Q: What does r²SCAN+SOC give for KHS₃ (space group No. 4)?
A: The valence-band spin splitting is 0.00 meV and the CB spin splitting is 0.00 meV.

Task: estimate the r²SCAN+SOC result for HgCdSe2 (space group Cm).
Answer: valence-band spin splitting 6 meV, CB spin splitting 0.00 meV and linear spin-splitting coefficient of the conduction band 0.60 eV Å

Q: What does r²SCAN+SOC give for Ba₂Pa₂O₇ (barium protactinium oxide) (space group No. 74)?
A: The valence-band spin splitting is 0.00 meV, the coefficient α of the SOC-induced valence-band spin splitting is 0.00 eV Å, the CB spin splitting is 0.00 meV and the linear spin-splitting coefficient of the conduction band is 0.00 eV Å.

Task: estimate the r²SCAN+SOC result for Cs3TlCu2Br8 (space group P-3m1).
Answer: valence-band spin splitting 0.00 meV, coefficient α of the SOC-induced valence-band spin splitting 0.00 eV Å, CB spin splitting 0.00 meV and linear spin-splitting coefficient of the conduction band 0.00 eV Å

Q: What does r²SCAN+SOC give for NaSn2SbBr8 (space group P2/m)?
A: The valence-band spin splitting is 0.00 meV, the coefficient α of the SOC-induced valence-band spin splitting is 0.00 eV Å, the CB spin splitting is 0.00 meV and the linear spin-splitting coefficient of the conduction band is 0.00 eV Å.

Q: What does r²SCAN+SOC give for Cs3NaTe2 (space group Ibam)?
A: The valence-band spin splitting is 0.00 meV, the coefficient α of the SOC-induced valence-band spin splitting is 0.00 eV Å, the CB spin splitting is 0.00 meV and the linear spin-splitting coefficient of the conduction band is 0.00 eV Å.

Task: estimate the r²SCAN+SOC result for C8H8Cl2CuNO2 (space group P-1).
Answer: valence-band spin splitting 0.00 meV, coefficient α of the SOC-induced valence-band spin splitting 0.00 eV Å, CB spin splitting 0.00 meV and linear spin-splitting coefficient of the conduction band 0.00 eV Å

Q: What does r²SCAN+SOC give for TlAuCl₂ (thallium gold chloride) (space group No. 166)?
A: The valence-band spin splitting is 0.00 meV, the coefficient α of the SOC-induced valence-band spin splitting is 0.00 eV Å, the CB spin splitting is 0.00 meV and the linear spin-splitting coefficient of the conduction band is 0.00 eV Å.

Q: What does r²SCAN+SOC give for Yb(BH₄)₂ (space group No. 84)?
A: The valence-band spin splitting is 0.00 meV, the coefficient α of the SOC-induced valence-band spin splitting is 0.00 eV Å, the CB spin splitting is 0.00 meV and the linear spin-splitting coefficient of the conduction band is 0.00 eV Å.

Task: estimate the r²SCAN+SOC result for Tl₂HfBr₂Cl₄ (space group No. 12).
Answer: valence-band spin splitting 0.00 meV, coefficient α of the SOC-induced valence-band spin splitting 0.00 eV Å, split-off gap in the conduction band 0.16 eV, CB spin splitting 0.00 meV and linear spin-splitting coefficient of the conduction band 0.00 eV Å

Q: What does r²SCAN+SOC give for LuYO3 (space group P63/mmc)?
A: The valence-band spin splitting is 0.00 meV, the coefficient α of the SOC-induced valence-band spin splitting is 0.00 eV Å, the CB spin splitting is 0.00 meV and the linear spin-splitting coefficient of the conduction band is 0.00 eV Å.

Task: estimate the r²SCAN+SOC result for K₂ZrV₂O₈ (potassium zirconium vanadium oxide) (space group No. 147).
Answer: valence-band spin splitting 0.00 meV, coefficient α of the SOC-induced valence-band spin splitting 0.00 eV Å, CB spin splitting 0.00 meV and linear spin-splitting coefficient of the conduction band 0.00 eV Å

Q: What does r²SCAN+SOC give for C₂H₁₁N₂O₄P (space group No. 14)?
A: The valence-band spin splitting is 0.00 meV, the coefficient α of the SOC-induced valence-band spin splitting is 0.00 eV Å, the CB spin splitting is 0.00 meV and the linear spin-splitting coefficient of the conduction band is 0.00 eV Å.

Q: What does r²SCAN+SOC give for K₂HgPo (space group No. 225)?
A: The valence-band spin splitting is 0.00 meV, the coefficient α of the SOC-induced valence-band spin splitting is 0.00 eV Å, the CB spin splitting is 0.00 meV and the linear spin-splitting coefficient of the conduction band is 0.00 eV Å.

Q: What does r²SCAN+SOC give for Sr2BiInSe5 (space group Cmc21)?
A: The valence-band spin splitting is 23 meV, the CB spin splitting is 12 meV and the linear spin-splitting coefficient of the conduction band is 0.22 eV Å.

Q: What does r²SCAN+SOC give for Sr3ZnGe2O8 (space group P-3m1)?
A: The valence-band spin splitting is 0.00 meV, the coefficient α of the SOC-induced valence-band spin splitting is 0.00 eV Å, the CB spin splitting is 0.00 meV and the linear spin-splitting coefficient of the conduction band is 0.00 eV Å.

Task: estimate the r²SCAN+SOC result for TaO₂ (tantalum oxide) (space group No. 88).
Answer: valence-band spin splitting 0.00 meV, coefficient α of the SOC-induced valence-band spin splitting 0.00 eV Å, CB spin splitting 0.00 meV and linear spin-splitting coefficient of the conduction band 0.00 eV Å

Q: What does r²SCAN+SOC give for C7H16ClNO4 (space group P21)?
A: The valence-band spin splitting is 5 meV and the CB spin splitting is 0.00 meV.

Task: estimate the r²SCAN+SOC result for BiCd₂InO₆ (bismuth cadmium indium oxide) (space group No. 146).
Answer: valence-band spin splitting 6 meV and CB spin splitting 0.00 meV

Q: What does r²SCAN+SOC give for Ba2LaAlSe5 (space group Cmc21)?
A: The valence-band spin splitting is 0.00 meV, the coefficient α of the SOC-induced valence-band spin splitting is 0.12 eV Å, the CB spin splitting is 0.00 meV and the linear spin-splitting coefficient of the conduction band is 0.05 eV Å.

Task: estimate the r²SCAN+SOC result for Ga₂Te₂Se (space group No. 9).
Answer: valence-band spin splitting 17 meV, coefficient α of the SOC-induced valence-band spin splitting 0.54 eV Å, CB spin splitting 12 meV and linear spin-splitting coefficient of the conduction band 0.69 eV Å

Task: estimate the r²SCAN+SOC result for Au₂SeBr₃ (space group No. 2).
Answer: valence-band spin splitting 0.00 meV, coefficient α of the SOC-induced valence-band spin splitting 0.00 eV Å, CB spin splitting 0.00 meV and linear spin-splitting coefficient of the conduction band 0.00 eV Å

Q: What does r²SCAN+SOC give for ZnAs2 (space group P43212)?
A: The valence-band spin splitting is 17 meV and the CB spin splitting is 1 meV.

Q: What does r²SCAN+SOC give for SrHg2Br6 (space group C2/m)?
A: The valence-band spin splitting is 0.00 meV, the coefficient α of the SOC-induced valence-band spin splitting is 0.00 eV Å, the CB spin splitting is 0.00 meV and the linear spin-splitting coefficient of the conduction band is 0.00 eV Å.